Simulation summary

free-standing (001) slab of monoclinic (P21/c) ZrO2 with 6 cation layers, dopants in the second cation layer: 1 Y for Zr and 1 interstitial H in a bare 2×1 cell of 54 Å² / r²SCAN+rVV10 (remark: this method missed its lab check) / energy change on moving Y from the middle of the film to this layer (negative if favorable): -0.661 eV per Y